Simulation summary

Q: What does RPBE//PBE0-D3(BJ) give for the gas-phase reaction Al(EtCp)I2 → Al(EtCp)I + I (remark: not checked against measurements)?
A: The ΔH_r(T = 298 K) is 261.8 kJ/mol.